First-principles data

α-cristobalite SiO2(101) with 4.9 single silanols per nm², band of the rock of CH3 bonded to Si (mixed with the antisymmetric Si-C stretch of CH3 bonded to Si; the 2nd highest in wavenumber of 3 such; 2 modes per cell) at the reacting site before the step O-SiMe3* + SiCl4 → O-SiCl3* + SiMe3Cl (earlier: SiMe3(NMe2) binds at O-H and loses NMe2 as HNMe2), 1.6 nm² cell by HSE06-D3(BJ) (remark: not checked against measurements) -> infrared intensity (per cell, field normal to the surface) 0.1 km/mol